Task: estimate the harmonic transition-state theory on rev-vdW-DF2 result for the reaction SiCl2I2* → SiCl2I* + I* on Si-terminated TaSi2(10-12) (remark: this method missed its lab check on barriers; the surface itself rearranges).
Answer: base-10 logarithm of the per-site reverse rate constant in s⁻¹ at 300 °C and unit coverages -3.1

Task: estimate the harmonic transition-state theory on r2SCAN+rVV10//rev-vdW-DF2 result for the conversion of molecularly adsorbed O2 to 2 surface-bound O atoms on Si-terminated MoSi2(112) (tetragonal phase, preadsorbed O areal density 7.3 nm⁻²) (A = 1.24 nm²) (remark: the same calculation in rev-vdW-DF2 missed its lab check on clean surfaces' barriers; the surface itself rearranges; the layer rearranges into a lower form than its reference; the layer has a lower arrangement that the search missed; counts from the reactant's rearranged layer; the top may be too high, as its layer is in a higher form than the reactant's; may include a further rebuilding of the surface).
Answer: base-10 logarithm of the per-site reverse rate constant in s⁻¹ at 300 °C and unit coverages -45.6

Task: estimate the harmonic transition-state theory on optB88-vdW//rev-vdW-DF2 result for the reaction MoF6* + BH2* → MoF5* + BH2F* on Mo(321) (remark: the same calculation in rev-vdW-DF2 missed its lab check on barriers; a lower path, on which other bonds change too, may exist; only an estimate, as no saddle converged; a reactant or product has no intact minimum).
Answer: base-10 logarithm of the per-site reverse rate constant in s⁻¹ at 300 °C and unit coverages -7.6

Task: estimate the harmonic transition-state theory on optB88-vdW//rev-vdW-DF2 result for the reaction N2* → 2 N* on Sc/Si-terminated ScSi(010) (axes c < a < b) (remark: the same calculation in rev-vdW-DF2 missed its lab check on barriers; a lower minimum than the products' lies just after the saddle; an earlier saddle may be higher; no saddle was found on the path).
Answer: base-10 logarithm of the per-site reverse rate constant in s⁻¹ at 300 °C and unit coverages 3.0

Task: estimate the harmonic transition-state theory on rev-vdW-DF2 result for the reaction Al(C2H5)2* + RuCl4* → Al(C2H5)2Cl* + RuCl3* on the Al-terminated RuAl(100) surface (remark: this method missed its lab check on barriers; a bond is so stretched that an adsorbate may be little more than its pieces).
Answer: base-10 logarithm of the per-site reverse rate constant in s⁻¹ at 300 °C and unit coverages 4.2

Task: estimate the harmonic transition-state theory on RPBE//rev-vdW-DF2 result for the reaction SiCl2I2* → SiCl2I* + I* on Si-terminated C49-TiSi2(021) (axes a < c < b) (remark: the surface itself rearranges; a bond is so stretched that an adsorbate may be little more than its pieces).
Answer: base-10 logarithm of the per-site reverse rate constant in s⁻¹ at 300 °C and unit coverages 6.0

Task: estimate the harmonic transition-state theory on rev-vdW-DF2 result for WO(OH)Cl2* dissociation to WO2Cl2* + H* at the (110) surface of tungsten (remark: this method missed its lab check on barriers; a pose with a barely broken bond is lower).
Answer: base-10 logarithm of the per-site reverse rate constant in s⁻¹ at 300 °C and unit coverages 2.2

Task: estimate the harmonic transition-state theory on optB88-vdW//rev-vdW-DF2 result for the step Si2H6* + F* → SiH3SiH2* + HF* on Mo5Si3(110) with Si termination (remark: the same calculation in rev-vdW-DF2 missed its lab check on barriers; an earlier saddle may be higher; a reactant or product has no intact minimum).
Answer: base-10 logarithm of the per-site reverse rate constant in s⁻¹ at 300 °C and unit coverages 6.1

Q: What does harmonic transition-state theory on RPBE//rev-vdW-DF2 give for the dissociation of adsorbed AlFI2 into adsorbed AlFI and I on the Al/Co-terminated CoAl(110) surface (remark: a bond is so stretched that an adsorbate may be little more than its pieces)?
A: The base-10 logarithm of the per-site reverse rate constant in s⁻¹ at 300 °C and unit coverages is 6.8.

Task: estimate the harmonic transition-state theory on RPBE//rev-vdW-DF2 result for decomposition of adsorbed RuO(CH2CHCHCH2) to adsorbed RuO and adsorbed CH2CHCHCH2 on the Ru(10-15) surface (remark: the path may not begin at the reactant's pose; no saddle, as the path falls straight to the products).
Answer: base-10 logarithm of the per-site reverse rate constant in s⁻¹ at 300 °C and unit coverages 4.3

Task: estimate the harmonic transition-state theory on optB88-vdW//rev-vdW-DF2 result for the reaction NbCp(CO)* → Nb(Cp)* + CO* on Si-terminated NbSi2(10-12) (remark: the same calculation in rev-vdW-DF2 missed its lab check on barriers; no saddle, as the path falls straight to the products).
Answer: base-10 logarithm of the per-site reverse rate constant in s⁻¹ at 300 °C and unit coverages 8.1

Task: estimate the harmonic transition-state theory on r2SCAN+rVV10//rev-vdW-DF2 result for the surface dissociation step H2(ad) → 2 H(ad) on rhodium(111) with a pre-existing chlorine coverage of 4.0 atoms per nm² (A = 1.01 nm²) (remark: the same calculation in rev-vdW-DF2 missed its lab check on clean surfaces' barriers; the slab's lower magnetic state isn't used).
Answer: base-10 logarithm of the per-site reverse rate constant in s⁻¹ at 300 °C and unit coverages 10.4 and base-10 logarithm of the reaction probability per incident gas molecule at 300 °C, if not blocked by the layer 0.0